Simulation summary

RbK2Ag3P2 [R-3m] by r2SCAN+rVV10 => ρ 4.35 g/cm^3, energy relative to competing phases -15 meV/atom, cohesive energy 2.81 eV per atom